[HSE] Pd2O3 (space group C2/m): computed min. direct gap = 0.67 eV
[r²SCAN shifted to the HSE06 gap] tetragonal NaCmMo2O8 (space group I-4): refractive index at 589 nm (E ⊥ c) = 2.16, refractive index n_c at 589 nm = 2.10
[r²SCAN+U] Co2CrO5 (space group C2/c): V_zz(Co) = -1.76 ×10²¹ V/m², η of the EFG at Co = 0.50, Co quadrupolar coupling constant C_Q (absolute value) = 17.9 MHz, highest Co NQR frequency = 3.74 MHz, V_zz(Cr) = 8.54 ×10²¹ V/m², η of the EFG at Cr = 0.46
[r²SCAN+rVV10] orthorhombic Cs2 Pd3 Po4 (space group Fmmm): average electron effective mass = 0.53 m_0
[r²SCAN+rVV10] cubic Bi1 K2 Rb1 (space group Fm-3m): computed min. direct gap = 0.83 eV, computed E_g (with SOC) = 0.42 eV
[r²SCAN] rhombohedral Ag2 Pd15 Y2 (space group R-3m): density of states at the Fermi level = 0.95 per eV per atom
[r²SCAN] CsMo6Se7 (space group R-3): closest Mo–Se contact distance = 2.53 angstrom, closest Cs–Se contact distance = 3.64 angstrom
[r²SCAN] CaCo2Ga3 (space group Cmcm): enthalpy of formation = -0.34 eV per atom
[r²SCAN+rVV10] triclinic C26H18Cl6FeN10S2 (space group P-1): energy separation ΔE to the next valence band = 0.16 eV
[r²SCAN+rVV10] monoclinic Cs1 Cu1 Se3 Ti1 (space group P21/m): average net Bader charge per Cs atom = 0.79 e, average net Bader charge per Cu atom = 0.36 e, average net Bader charge per Ti atom = 1.73 e, average net Bader charge per Se atom = -0.96 e
[r²SCAN+rVV10] monoclinic As2 Ba1 S4 (space group P21/c): enthalpy of formation = -0.90 eV per atom
[r²SCAN+rVV10] NaPu2Cl6 (space group P42/mnm): formation energy relative to the convex hull = 99 meV atom⁻¹, cohesive energy E_c = 4.17 eV per atom, crystallographic density D_x = 4.49 g/cc, SOC-corrected formation energy = -2.296 eV per atom